Computed values

(11-20) Sn2GeSeTe2 surface in P3m1, #156, film thickness 8.7 Å by HSE06 hybrid DFT => ionization energy 5.02 eV
(1 0 0) LaTaO4 surface in I-4m2, #119, film thickness 4.0 Å by r2SCAN meta-GGA => ionization energy 6.83 eV
(1 0 0) GaB2As3 surface in Imm2, #44, film thickness 5.4 Å by PBE0@PBE => ionization energy 6.02 eV
(11-20) SnGe3 surface in R3m, #160, 6.3-Å-thick slab passivated with hydrogen by DFT-LDA => ionization energy 4.66 eV